Simulation summary

Within harmonic transition-state theory on optB88-vdW//rev-vdW-DF2, CH₂OH* dissociation to HCHO* + H* at the (101̄5) surface of ruthenium (remark: the same calculation in rev-vdW-DF2 missed its lab check on barriers) is found to have a log10 of the forward rate constant in s⁻¹ (200 °C) of 8.4, a log10 of the forward rate constant in s⁻¹ (300 °C) of 9.2, a log10 of the forward rate constant in s⁻¹ (400 °C) of 9.8 and a log10 of the backward rate constant in s⁻¹ (300 °C, per site at unit coverages) of 3.5.
Within harmonic transition-state theory on r2SCAN+rVV10//rev-vdW-DF2, the reaction TiCl4* + Al* → TiCl3* + AlCl* on Al-terminated γ-TiAl(110) (remark: the same calculation in rev-vdW-DF2 missed its lab check on barriers; the saddle is only one stage's, and another may be higher; DFT didn't follow the whole path; the slab's lower magnetic state isn't used) is found to have a log10 of the forward rate constant in s⁻¹ (200 °C, per site at unit coverages) of 10.1, a log10 of the forward rate constant in s⁻¹ (300 °C, per site at unit coverages) of 10.5 and a log10 of the forward rate constant in s⁻¹ (400 °C, per site at unit coverages) of 10.8.
Al(CH₃)F* dissociation to Al(CH₃)* + F* at the (111) surface of molybdenum was studied in harmonic transition-state theory on optB88-vdW//rev-vdW-DF2 (remark: the same calculation in rev-vdW-DF2 missed its lab check on barriers), where its log10 of the forward rate constant in s⁻¹ (200 °C) equals 6.9, its log10 of the forward rate constant in s⁻¹ (300 °C) equals 8.0, its log10 of the forward rate constant in s⁻¹ (400 °C) equals 8.7 and its log10 of the backward rate constant in s⁻¹ (300 °C, per site at unit coverages) equals 10.6.
Rh(cyclo[C(CH₂)CHCHCHCH])(chd)* → Rh(chd)* + cyclo[C(CH₂)CHCHCHCH]* on Rh(111) (chd: 1,3-cyclohexadiene) was studied in harmonic transition-state theory on optB88-vdW//rev-vdW-DF2 (remark: the same calculation in rev-vdW-DF2 missed its lab check on barriers; no saddle, as the path falls straight to the products), where its log10 of the forward rate constant in s⁻¹ (200 °C) equals 10.7, its log10 of the forward rate constant in s⁻¹ (300 °C) equals 11.1, its log10 of the forward rate constant in s⁻¹ (400 °C) equals 11.3 and its log10 of the backward rate constant in s⁻¹ (300 °C, per site at unit coverages) equals 7.7.